Computed values

Zr3N2 (space group R-3c), (01-12) surface | DFT (r2SCAN) | E$_{vac}$ − E$_{F}$ 2.9 eV